Simulation summary

| formula | space group | method | remark | result |
|---|---|---|---|---|
| MgCd7S8 | P3m1 | GGA-PBEsol | - | directionally averaged long-wavelength refractive index 2.425 |
| CaMg2P2O8 | P-3 | GGA-PBEsol | - | directionally averaged long-wavelength refractive index 1.587; ne − no 0.001 |
| Ca5Se4Te | I4/m | GGA-PBEsol | - | directionally averaged long-wavelength refractive index 2.464; ne − no -0.001 |
| Sr2Sn4TeS5 | C2 | SOGGA | doubtful | directionally averaged long-wavelength refractive index 3.537 |
| Pb2HfZrO6 (lead hafnium zirconium oxide) | P1, #1 | GGA-PBEsol | - | directionally averaged long-wavelength refractive index 2.470 |
| Ca2OS | R-3m, #166 | GGA-PBEsol | - | directionally averaged long-wavelength refractive index 2.198; ne − no -0.036 |
| BaTa2O6 (barium metatantalate) | P-31m, #162 | GGA-PBEsol | - | directionally averaged long-wavelength refractive index 2.012; ne − no -0.276 |
| Ta-Ir-Sn compound TaIrSn | F-43m, #216 | GGA-PBEsol | - | directionally averaged long-wavelength refractive index 4.293; ne − no 0.000 |
| GaVO4 (gallium vanadate) | Cmcm, #63 | LDA | - | directionally averaged long-wavelength refractive index 2.116 |
| Tl2HSBr | P4mm | LDA | doubtful | directionally averaged long-wavelength refractive index 2.734 |
| KYF4 (potassium yttrium tetrafluoride) | P4/mmm, #123 | GGA-PBEsol | - | directionally averaged long-wavelength refractive index 1.513; ne − no -0.035 |
| B5GaP6 | P31m, #157 | GGA-PBEsol | doubtful | directionally averaged long-wavelength refractive index 3.168 |
| Al6As5P | P-4m2, #115 | GGA-PBEsol | - | directionally averaged long-wavelength refractive index 3.055 |
| CsCu3O2 (cesium copper oxide) | P-3m1, #164 | GGA-PBEsol | - | directionally averaged long-wavelength refractive index 2.226 |
| ScTaO4 (scandium tantalate) | I-4m2, #119 | GGA-PBEsol | - | directionally averaged long-wavelength refractive index 2.181; ne − no -0.080 |
| B3InN4 | P-43m, #215 | GGA-PBEsol | - | directionally averaged long-wavelength refractive index 2.380; ne − no 0.000 |